Simulation summary

gas-phase ion-pair formation e⁻ + SiMe(OMe) → SiMe⁺ + OCH3⁻ + e⁻ / ωB97M-V//ωB97X-D3(BJ) (remark: not checked against measurements) / thermodynamic threshold energy at 0 K: 10.07 eV
reaction TiF(OH)3(g) + e⁻ → Ti(OH)3(g) + F⁻(g) / r2SCAN-D4//ωB97X-D3(BJ) (remark: not checked against measurements) / thermodynamic threshold energy at 0 K: 2.77 eV
gas-phase dissociative ionization e⁻ + AlMe(OiPr) → Al(OiPr) + CH3⁺ + 2 e⁻ / CCSD(T)//ωB97X-D3(BJ) (remark: not checked against measurements) / thermodynamic threshold energy at 0 K: 11.15 eV
F-loss channel forming IF6⁻ in DEA to gaseous IF7 / PBE0-D3(BJ)//ωB97X-D3(BJ) (remark: not checked against measurements) / thermodynamic threshold energy at 0 K: -3.83 eV
gas-phase dissociative electron attachment e⁻ + YH(NHMe)2 → Y(NHMe)2 + H⁻ / ωB97M-V//ωB97X-D3(BJ) (remark: not checked against measurements) / thermodynamic threshold energy at 0 K: 2.38 eV
the gas-phase dissociative electron attachment e⁻ + CH2FCH=CH2 → CHFCHCH2⁻ + H, parent molecule: 3-fluoropropene / r2SCAN-D4//ωB97X-D3(BJ) (remark: not checked against measurements) / thermodynamic threshold energy at 0 K: 2.88 eV
OsH(g) + e⁻ → Os(g) + H⁻(g) / PBE0-D3(BJ)//ωB97X-D3(BJ) (remark: not checked against measurements) / thermodynamic threshold energy at 0 K: 2.06 eV
the gas-phase dissociative ionization e⁻ + Mo(C2H4)(CO)5 → Mo(CO)5 + C2H4⁺ + 2 e⁻ / ωB97M-V//ωB97X-D3(BJ) (remark: not checked against measurements) / thermodynamic threshold energy at 0 K: 11.42 eV
F⁺ fragment ion production via e⁻ + CF3CH2OH → CF2CH2OH + F⁺ + 2e⁻ in the gas phase, parent molecule: 2,2,2-trifluoroethanol / B2GP-PLYP-D3(BJ)//ωB97X-D3(BJ) (remark: this method's mean absolute error is over its lab check's limit) / thermodynamic threshold energy at 0 K: 22.68 eV
Cl⁺ fragment ion production via e⁻ + AlClBr2 → AlBr2 + Cl⁺ + 2e⁻ in the gas phase / CCSD(T)//ωB97X-D3(BJ) (remark: not checked against measurements) / thermodynamic threshold energy at 0 K: 17.80 eV
gas-phase dissociative electron attachment e⁻ + SiMeCl → SiCl + CH3⁻ / B2GP-PLYP-D3(BJ)//ωB97X-D3(BJ) (remark: not checked against measurements) / thermodynamic threshold energy at 0 K: 3.09 eV
gas-phase DEA channel ZnCl(NH2) + e⁻ → ZnCl⁻ + NH2 / ωB97M-V//ωB97X-D3(BJ) (remark: not checked against measurements) / thermodynamic threshold energy at 0 K: 1.35 eV